First-principles data

regular Al-O bond near the interface of Al2O3 on Si(001), 1.8 Å into the amorphous Al2O3 from interface 1, the upper (001) face of Si against Al2O3, total charge 0, reaction: Al-O + H2O → Al-OH + H-O; r2SCAN (remark: one path at one site in one model; an end point may not be fully relaxed; the path dips below its start; not checked against measurements); energy of the initial state relative to the neutral site alone and H2O in the gas -0.08 eV